First-principles data

CrSi (No. 194), AFM, alternating (0001) planes by PBE => magnetization M 0.00 μB per atom
TmCo₂Si₂ (No. 139) by SCAN => magnetization M 0.37 μB per atom
As₂RuFeO₆ (No. 160) by PBEsol (remark: doubtful) => magnetization M 0.32 μB per atom
HfTi₂VS₈ (No. 10) by PBE => magnetization M 0.08 μB per atom
FeCoB (No. 69) by revPBE => magnetization M 1.01 μB per atom
åkermanite-type Sr₂FeSi₂O₇ by PBE+U => magnetization M 0.00 μB per atom
double perovskite CrMn₂SbO₆ by r²SCAN => magnetization M 0.00 μB per atom
Eu3Cu4Ga7 (C2/m) by PBE+U => magnetization M 1.53 μB per atom
AgCo₇O₈ (No. 166) by AM05 => magnetization M 0.03 μB per atom
VHf₂TaO₈ (No. 10) by LDA => magnetization M 0.16 μB per atom
CrTiCN (No. 6) by HSEsol => magnetization M 0.00 μB per atom
Ba₂Ni₄Ge₅ (No. 63) by PBE => magnetization M 0.00 μB per atom
FeRhO₄, nanosheet, at the lattice parameters of FeCoO₄ by PBEsol => magnetization M 0.48 μB per atom
Fe₄N (No. 221) by r2SCAN+rVV10 => magnetization M 2.11 μB per atom [lab value: saturation moment per atom = 1.74 μB (γ' perovskite-type, powder, 80 K, saturation magnetization)]
FePtNi₆ (No. 225), -4.5% uniaxial deformation along [111] by LDA => magnetization M 0.85 μB per atom
BaSrRu2O6 (Imm2), at 10 GPa by r²SCAN => magnetization M 0.40 μB per atom